Computed values

PET-OMat-S (machine-learned potential) predicts that a Zr-for-Ti substitution in Hf3TiN4 in Pm-3m (1 in 4) has a substitution energy E_sub of -0.14 eV.